Computed values

crystal, symmetry, method, remark, mixing energy relative to Cu2InAlS4 and Cu2InAlSe4 in the I-4 structure [meV per atom]
Cu2InAlSe2S2, P1, DFT-LDA, doubtful: it includes the strain energy of another functional's geometry, 2.852